Simulation summary

Crystal, Space group, Case, Method, Result
La4Ge3, I-43d, "point defect Ge(i)^0, 28-atom cell", DFT-HSE06, DOS within ~0.4 eV of E_F 0.320 states/eV per atom
In7AuSr2, Cmm2, "point defect Eu(Sr) (next to 16 In), 1 in 6", DFT-PBEsol, DOS within ~0.4 eV of E_F 0.446 states/eV per atom; spin polarization P close to the Fermi level 32.14 %; net μ_spin per cell 6.91 μB; maximum site-projected spin moment 6.931 μB
ordered W0.75Mo0.25, I4/mmm, "point defect V(W)^0 (site 1 of 3), 32-atom cell", DFT-r2SCAN, DOS within ~0.4 eV of E_F 0.528 states/eV per atom
GaNi3La2Ge4, P-4m2, "point defect Ge(i)^0, 30-atom cell", r²SCAN+rVV10, DOS within ~0.4 eV of E_F 0.364 states/eV per atom